{"formula": "Rb2TeSe4", "sg": "C2/m, no. 12", "xc": "DFT (PBEsol)", "mean distance from Rb to its 10 nearest neighbours [Å]": 3.581}